DFT results

Lu2YBiO6 (space group R3) was studied in DFT-r2SCAN (remark: doubtful: two programs disagree under PBEsol), where its density equals 8.544 g/cm³ and its cell parameter along the c axis equals 14.93 Å.

NiInCu2 (space group I-4m2) (on the lattice of NiAgCu2) was studied in WC, where its magnetic moment equals 0.00 μB/atom.

Within DFT-r2SCAN, Zr$_{4}$C$_{3}$N (space group P4/mmm, #123) is found to have a ρ(300 K) of 18.5 μΩ-cm.

Within HSEsol, Pb$_{2}$HgSn$_{3}$S$_{6}$ (space group C2/m, #12) is found to have an electron effective mass m* of 0.16 m₀.